First-principles data

| Crystal | Symmetry | Method | Result | expt. |
|---|---|---|---|---|
| CrMgO$_7$P$_2$ | C2 | hybrid DFT (HSE06) | cell volume per atom 11.1 Å^3/atom | - |
| ceria (CeO$_2$) | Fm$\bar{3}$m | r²SCAN+U | crystallographic density D$_x$ 7.11 g/cm³; energy above the lowest-energy combination of other phases -136 meV atom⁻¹ | density 7.22 g/cm³ |
| Ga$_2$Mg$_2$SSe$_4$ | P$\bar{3}$m1 | Boltzmann equation in r²SCAN+rVV10 | relative coherence contribution to the lattice thermal conductivity at room temperature (BTE, r2SCAN) 3.27 %; maximum-to-minimum directional phonon thermal conductivity ratio at room temperature from vdW-corrected r²SCAN 6.46; lattice thermal conductivity along the least conductive direction at room temperature (BTE, r2SCAN) 0.99 W/(m K); mean fractional phonon linewidth ⟨Γ/ω⟩ at room temperature from vdW-corrected r²SCAN 2.6 %; directionally averaged lattice thermal conductivity κ$_L$ at room temperature from the r2SCAN phonon BTE 4.59 W/(m K) | - |
| (110)-oriented BiO$_7$Ru$_2$ surface | I2$_1$2$_1$2$_1$ | DFT (r2SCAN) | γ$_{surf}$ 0.22 J/m2 | - |